First-principles data

| Formula | Space group | System | Functional | E$_{surf}$ [J/m²] |
|---|---|---|---|---|
| CoAuSn$_{4}$ (10$\bar{1}$0) | R$\bar{3}$m | t$_{film}$ = 7.7 Å | DFT-PBEsol | 0.8 |
| CoNi$_{2}$Cu$_{5}$ (11$\bar{2}$0) | R3m | t$_{film}$ = 3.7 Å | DFT-PBEsol | 2.2 |